Formula, Symmetry, System, Method, Result
Rb3AuBr2, Immm, on the lattice of Rb3AuI2, HSE06, mean distance to the nearest neighbour 3.633 Å; mean distance from the Br site to its 6 nearest neighbours 3.659 Å
PdB2O4, "C2/c, No. 15", at the lattice parameters of ZnB2O4, r2SCAN, mean distance to the nearest neighbour 1.519 Å; mean distance from the Pd site to its 4 nearest neighbours 2.102 Å
MnFeGa2, "Fm-3m, No. 225", at the lattice parameters of MnFeAl2, r2SCAN, mean distance to the nearest neighbour 2.543 Å; mean distance from the Ga site to its 8 nearest neighbours 2.543 Å
MgCd2HgSe4, I-42m, "+2.4% biaxial strain in the (001) plane, other dimensions held", HSE06, mean distance to the nearest neighbour 2.657 Å; shortest distance from Cd to its first shell of neighbours 2.698 Å; longest distance from Cd to its first shell of neighbours 2.698 Å
Mg3Cd2HgSe6, "P3m1, No. 156", at the lattice parameters of Mg3Cd2HgS6, r2SCAN, mean distance to the nearest neighbour 2.489 Å; mean distance from the Se site to its 4 nearest neighbours 2.505 Å
CaTaIr, "P4/nmm, No. 129", at the lattice parameters of CaHfIr, r2SCAN, mean distance to the nearest neighbour 2.845 Å; mean distance from the Ta site to its 4 nearest neighbours 2.572 Å
rutile-type iridium dioxide, -, "uniaxial strain ∥ [100]: +2%, transverse dimensions constant", r2SCAN, mean distance to the nearest neighbour 1.975 Å; shortest distance from O to its first shell of neighbours 1.975 Å; longest distance from O to its first shell of neighbours 2.003 Å
Co2MnNiB2, "Fmm2, No. 42", +2.25% [001]/[100] shear strain, r2SCAN, mean distance to the nearest neighbour 2.126 Å; shortest distance from Ni to its first shell of neighbours 2.151 Å; longest distance from Ni to its first shell of neighbours 2.730 Å
Hf2LiGa, Fm-3m, on the lattice of Hf2CuGa, r2SCAN, mean distance to the nearest neighbour 2.822 Å; mean distance from the Li site to its 8 nearest neighbours 2.822 Å
ordered In0.5Al0.5Sb, "P3m1, No. 156", "-2.25% biaxial strain in (0001), no Poisson relaxation", r2SCAN, mean distance to the nearest neighbour 2.684 Å; shortest distance from Sb to its first shell of neighbours 2.655 Å; longest distance from Sb to its first shell of neighbours 2.808 Å
Sn2AlNbO6, Pmm2, on the lattice of Pb2AlNbO6, HSE06, mean distance to the nearest neighbour 1.950 Å; mean distance from the Sn site to its 11 nearest neighbours 2.754 Å
LaYGaSn, "Amm2, No. 38", at the lattice parameters of LaYGaAl, r2SCAN, mean distance to the nearest neighbour 2.963 Å; mean distance from the Sn site to its 2 nearest neighbours 2.767 Å
ZrIrBi, F-43m, on the lattice of ZrIrSb, r2SCAN, mean distance to the nearest neighbour 2.741 Å; mean distance from the Bi site to its 4 nearest neighbours 2.741 Å
Ga6Se5S, "P3m1, No. 156", "uniaxial strain ∥ [1-100]: +2.4%, transverse dimensions constant", r2SCAN+D3(BJ), mean distance to the nearest neighbour 2.434 Å; shortest distance from Ga to its first shell of neighbours 2.380 Å; longest distance from Ga to its first shell of neighbours 2.472 Å
K2GeBr4, C2/m, "+1% biaxial strain in the (001) plane, other dimensions held", r2SCAN, mean distance to the nearest neighbour 2.972 Å; shortest distance from Ge to its first shell of neighbours 2.795 Å; longest distance from Ge to its first shell of neighbours 2.867 Å
Sr2LiSi, Amm2, on the lattice of Sr2CuSi, r2SCAN, mean distance to the nearest neighbour 2.767 Å; mean distance from the Li site to its 2 nearest neighbours 2.411 Å
ordered Cd0.25Hg0.5Zn0.25Te0.25S0.75, "Amm2, No. 38", +4.5% [010]/[001] shear strain, r2SCAN, mean distance to the nearest neighbour 2.485 Å; shortest distance from S to its first shell of neighbours 2.326 Å; longest distance from S to its first shell of neighbours 2.613 Å
Lu2RuNi3, R-3m, "-3.6% biaxial strain in the (10-10) plane, other dimensions held", r2SCAN, mean distance to the nearest neighbour 2.561 Å; shortest distance from Ru to its first shell of neighbours 2.468 Å; longest distance from Ru to its first shell of neighbours 2.490 Å
GaB3Sb2As2, "Cm, No. 8", "uniaxial strain ∥ [010]: +2%, transverse dimensions constant", r2SCAN, mean distance to the nearest neighbour 2.203 Å; shortest distance from B to its first shell of neighbours 2.108 Å; longest distance from B to its first shell of neighbours 2.391 Å
HfTi2GeC4, "P3m1, No. 156", at the lattice parameters of HfTi2SiC4, r2SCAN, mean distance to the nearest neighbour 2.006 Å; mean distance from the Ge site to its 4 nearest neighbours 2.009 Å
Ca2AsF, Pmmn, on the lattice of Ca2PF, r2SCAN, mean distance to the nearest neighbour 2.613 Å; mean distance from the As site to its 7 nearest neighbours 2.950 Å
ordered LiGaSe1.5Te0.5, "C2, No. 5", "+2% biaxial strain in (010), no Poisson relaxation", r2SCAN, mean distance to the nearest neighbour 2.501 Å; shortest distance from Li to its first shell of neighbours 2.587 Å; longest distance from Li to its first shell of neighbours 2.790 Å
NaCuC2, "P4/mmm, No. 123", "uniaxial strain ∥ [100]: +1%, transverse dimensions constant", r2SCAN, mean distance to the nearest neighbour 1.761 Å; shortest distance from C to its first shell of neighbours 1.245 Å; longest distance from C to its first shell of neighbours 1.245 Å
BeAg2TiSe4, "I-42m, No. 121", at the lattice parameters of BeAg2TiS4, r2SCAN, mean distance to the nearest neighbour 2.257 Å; mean distance from the Se site to its 4 nearest neighbours 2.373 Å